B2 MoTa; optB88-vdW; N(E) within ~0.4 eV of EF 0.704 states/eV per atom; isotropic shear modulus μ (Hill approximation) 82.64 GPa; Young's modulus E in the Hill approximation 221.8 GPa; Poisson's ratio from the Hill-averaged bulk and shear moduli 0.342; polycrystalline longitudinal sound velocity 5.011 km/s; transverse wave speed cT in a polycrystalline solid 2.458 km/s
MnP-type IrSi (No. 62); DFT-r2SCAN; N(E) within ~0.4 eV of EF 0.366 states/eV per atom
L11 PtCu (R-3m); WC; N(E) within ~0.4 eV of EF 0.511 states/eV per atom
Ir11Ni (P-6m2); DFT-PBE; N(E) within ~0.4 eV of EF 1.300 states/eV per atom
N4Nb3Ta (No. 187), tantalum-site hafnium, 1 out of 4; DFT (LDA) (remark: doubtful); N(E) within ~0.4 eV of EF 0.191 states/eV per atom
W4Ge3Si5 (Amm2), neutral W vacancy (next to 1 Ge and 9 Si), 24-atom cell; BLYP; N(E) within ~0.4 eV of EF 0.233 states/eV per atom
GePd4Si3 (No. 146); revPBE (remark: doubtful: the average over energy may be far from the value at the Fermi level itself, and can even change the other way); N(E) within ~0.4 eV of EF 0.375 states/eV per atom
CoFe2Ni2 (No. 139); DFT-r2SCAN; N(E) within ~0.4 eV of EF 0.813 states/eV per atom; spin polarization ratio near the Fermi energy -65.43 %; maximum spin magnetic moment on a single atom 2.843 μ_B
GePt2Si (No. 6), germanium-site antimony (site 3 of 4), dopant: Sb, 25%; DFT-r2SCAN; N(E) within ~0.4 eV of EF 0.279 states/eV per atom
As2Cl2CrZn3 (No. 35), neutral arsenic vacancy, 32-atom supercell; DFT (LDA); N(E) within ~0.4 eV of EF 0.223 states/eV per atom; spin polarization ratio near the Fermi energy 80.86 %; net spin magnetization integrated over the cell 15 μ_B; maximum spin magnetic moment on a single atom 4.075 μ_B
CN2Nb3 (No. 187), neutral carbon vacancy, 24-atom supercell; WC; N(E) within ~0.4 eV of EF 0.335 states/eV per atom
C15b Laves phase CaMgNi4, nickel-site gold, 1 out of 16; revTPSS; N(E) within ~0.4 eV of EF 0.868 states/eV per atom
AlB2-type B2Hf, neutral hafnium vacancy, 24-atom supercell; DFT-r2SCAN; N(E) within ~0.4 eV of EF 0.149 states/eV per atom
CsLaSi4 (No. 20); DFT-PBEsol; N(E) within ~0.4 eV of EF 0.330 states/eV per atom
MoSi6TiZr (No. 3); DFT-PBE; N(E) within ~0.4 eV of EF 0.295 states/eV per atom
TiAl2 (I41/amd), Pb substituting for Al (next to 6 Al and 6 Ti), 1 in 16; DFT-PBE; N(E) within ~0.4 eV of EF 0.490 states/eV per atom
Pt3SSe3Te2 (No. 156), neutral platinum vacancy (next to 6 Se), 36-atom supercell; DFT-PBE; N(E) within ~0.4 eV of EF 0.376 states/eV per atom
C5GeSi6 (No. 8), silicon-site antimony (site 5 of 6), dopant: Sb, 16.7%; DFT-PBEsol; N(E) within ~0.4 eV of EF 0.208 states/eV per atom
Ag3Zn7 (No. 156); PW91; N(E) within ~0.4 eV of EF 0.251 states/eV per atom
SrIrP (P213), neutral Ir vacancy, 24-atom cell; r²SCAN+rVV10; N(E) within ~0.4 eV of EF 0.288 states/eV per atom
Ba3Sr (No. 225); WC; N(E) within ~0.4 eV of EF 1.504 states/eV per atom
MoS8Ta2W (No. 25); DFT-PBE (remark: doubtful); N(E) within ~0.4 eV of EF 0.410 states/eV per atom
CdGe2Li2Si (No. 160), neutral silicon vacancy, 24-atom supercell; RPBE; N(E) within ~0.4 eV of EF 0.231 states/eV per atom
AsCNb2 MAX phase, neutral arsenic vacancy, 32-atom supercell; DFT-PBEsol; N(E) within ~0.4 eV of EF 0.389 states/eV per atom